Calculated properties

## Ac2HgPuO8 (P2/m)
r²SCAN results
number of 6d electrons per plutonium atom in filled states: 1.6
band center ε_6d − E_VBM of occupied Pu states: -3.68 eV
number of 5f electrons per plutonium atom in filled states: 4.7
band center ε_5f − E_VBM of occupied Pu states: -2.24 eV
number of 2p electrons per oxygen atom in filled states: 4.6
band center ε_2p − E_VBM of occupied O states: -2.02 eV

## AgSiBO₄ (I-4, No. 82)
r²SCAN results
number of 2p electrons per oxygen atom in filled states: 5.1
band center ε_2p − E_VBM of occupied O states: -4.34 eV

## C₁₆H₆Cl₂N₄ (P2₁/c, No. 14)
r²SCAN+rVV10 results
number of 2p electrons per carbon atom in filled states: 2.6
band center ε_2p − E_VBM of occupied C states: -5.26 eV
number of 1s electrons per hydrogen atom in filled states: 0.7
band center ε_1s − E_VBM of occupied H states: -5.95 eV
number of 2p electrons per nitrogen atom in filled states: 3.5
band center ε_2p − E_VBM of occupied N states: -4.22 eV

## ScCu3 (R-3m)
r²SCAN results
number of 3d electrons per scandium atom in filled states: 1.9
occupied Sc 3d band center relative to the Fermi level: -2.15 eV
number of 3d electrons per copper atom in filled states: 9.7
occupied Cu 3d band center relative to the Fermi level: -3.32 eV

## PuCsGeSe₃ (P2₁/m, No. 11)
r²SCAN+rVV10 results
number of 5p electrons per cesium atom in filled states: 6.0
band center ε_5p − E_VBM of occupied Cs states: -9.10 eV
number of 6d electrons per plutonium atom in filled states: 2.0
number of 5f electrons per plutonium atom in filled states: 5.3
band center ε_5f − E_VBM of occupied Pu states: -0.70 eV
number of 4s electrons per germanium atom in filled states: 1.7

## ZnNbZr₆ (Fmmm, No. 69)
r²SCAN results
number of 4d electrons per zirconium atom in filled states: 3.2
occupied Zr 4d band center relative to the Fermi level: -1.43 eV
number of 4d electrons per niobium atom in filled states: 4.4
occupied Nb 4d band center relative to the Fermi level: -1.50 eV
number of 3d electrons per zinc atom in filled states: 9.9
occupied Zn 3d band center relative to the Fermi level: -6.91 eV

## In₉Rh₂K (P6/mmm, No. 191)
r²SCAN results
number of 3p electrons per potassium atom in filled states: 6.0
occupied K 3p band center relative to the Fermi level: -15.31 eV
number of 4d electrons per rhodium atom in filled states: 8.4
occupied Rh 4d band center relative to the Fermi level: -2.66 eV
number of 5s electrons per indium atom in filled states: 1.1
occupied In 5s band center relative to the Fermi level: -5.50 eV

## CrNi6Ga (P4/mmm)
r²SCAN results
number of 3d electrons per chromium atom in filled states: 5.1
occupied Cr 3d band center relative to the Fermi level: -2.58 eV
number of 3d electrons per nickel atom in filled states: 8.8
occupied Ni 3d band center relative to the Fermi level: -2.08 eV
number of 4s electrons per gallium atom in filled states: 1.3
occupied Ga 4s band center relative to the Fermi level: -7.63 eV

## Al₂SrSi₂ (Pnma, No. 62)
r²SCAN results
number of 3p electrons per aluminum atom in filled states: 2.1
occupied Al 3p band center relative to the Fermi level: -4.36 eV
number of 3p electrons per silicon atom in filled states: 3.4
occupied Si 3p band center relative to the Fermi level: -2.89 eV

## C₁₀H₂₂O₂Sn (P-1, No. 2)
r²SCAN+rVV10 results
number of 2p electrons per carbon atom in filled states: 2.9
band center ε_2p − E_VBM of occupied C states: -5.02 eV
number of 2p electrons per oxygen atom in filled states: 4.7
band center ε_2p − E_VBM of occupied O states: -3.89 eV

## GaIrRhV (I-4m2, No. 119)
r²SCAN results
number of 3d electrons per vanadium atom in filled states: 3.7
occupied V 3d band center relative to the Fermi level: -2.57 eV
number of 4d electrons per rhodium atom in filled states: 8.3
occupied Rh 4d band center relative to the Fermi level: -3.16 eV
number of 5d electrons per iridium atom in filled states: 8.0
occupied Ir 5d band center relative to the Fermi level: -3.45 eV

## K2La2IrO7 (R-3c)
r²SCAN results
number of 3p electrons per potassium atom in filled states: 5.9
band center ε_3p − E_VBM of occupied K states: -12.30 eV
number of 5d electrons per lanthanum atom in filled states: 1.2
band center ε_5d − E_VBM of occupied La states: -2.33 eV
number of 4f electrons per lanthanum atom in filled states: 0.2
band center ε_4f − E_VBM of occupied La states: -1.51 eV

## ZrAg₃Te₄ (P-43m, No. 215)
r²SCAN+rVV10 results
number of 4d electrons per silver atom in filled states: 9.8
occupied Ag 4d band center relative to the Fermi level: -4.13 eV
number of 4d electrons per zirconium atom in filled states: 3.0
occupied Zr 4d band center relative to the Fermi level: -1.85 eV
number of 5s electrons per tellurium atom in filled states: 1.8
occupied Te 5s band center relative to the Fermi level: -10.72 eV

## Sc₄SiTe (C2/c, No. 15)
r²SCAN results
number of 5p electrons per tellurium atom in filled states: 4.5
occupied Te 5p band center relative to the Fermi level: -4.65 eV

## RhCoZrSc (F-43m, No. 216)
r²SCAN results
number of 4d electrons per rhodium atom in filled states: 8.3
occupied Rh 4d band center relative to the Fermi level: -3.20 eV

## Sr4PtI4 (C2/m)
r²SCAN+rVV10 results
number of 5d electrons per platinum atom in filled states: 9.6
occupied Pt 5d band center relative to the Fermi level: -3.03 eV
number of 5p electrons per iodine atom in filled states: 5.7
occupied I 5p band center relative to the Fermi level: -4.84 eV